First-principles data

crystal, symmetry, functional, result, experiment
CsPO2F2, Pnma, PBE0, calculated minimum direct band gap 7.82 eV; mass density 3.12 g cm⁻³; energy relative to competing phases -10 meV per atom, -
BC₄KN₄, I4₁/a, HSE06, calculated minimum direct band gap 7.89 eV, -
Hf2ZrO6, P-62m, HSE06, calculated minimum direct band gap 3.61 eV, -
AgCl₆Cs₂Sb, P4mm, HSE06, calculated minimum direct band gap 1.24 eV, -
AcAlF₆, R-3m, HSE06, calculated minimum direct band gap 9.81 eV; mass density 6.21 g cm⁻³; energy relative to competing phases 11 meV per atom, -
PbSe, R-3c, HSE06, calculated minimum direct band gap 1.60 eV, "PbSe (rocksalt, Fm-3m): smallest direct gap 0.29 eV (300 K, direct)"
CdF₇InPb, Cm, HSE06, calculated minimum direct band gap 6.18 eV; mass density 5.85 g cm⁻³, -
O₄Ru, C2/c, HSE06, calculated minimum direct band gap 3.72 eV, -
TlMgBrCl2, P4/mbm, HSE06, calculated minimum direct band gap 4.34 eV, -
Mo₂O₁₁Pa₂, R-3m, HSE06, calculated minimum direct band gap 4.60 eV, -
Au₂ClRb₃, P-3m1, r²SCAN, calculated minimum direct band gap 2.87 eV, -
BaF₆Hf, Fm-3m, PBE0, calculated minimum direct band gap 9.88 eV; mass density 3.65 g cm⁻³; energy relative to competing phases -4 meV per atom, -
Ba₂CeF₈, I4/mmm, HSE06, calculated minimum direct band gap 4.83 eV, -
BeMnO₄Si, Pc, PBE, calculated minimum direct band gap 2.73 eV, -
Cs₂NiSe₄, C2/m, r2SCAN+rVV10, calculated minimum direct band gap 0.84 eV, -
F₆HgSr₂, P-3m1, HSE06, calculated minimum direct band gap 4.62 eV, -